Within HSE06, Ta_Mo + H adatom pair in a suspended 2H-MoTe₂ monolayer (remark: the same atoms are lower as another defect; such sites, shapes and spins missed their lab check) is found to have a d(H–Ta) to the nearest neighbour at q = -1 of 1.86 angstrom and a Bader net charge on hydrogen in charge state -1 of -0.26 e.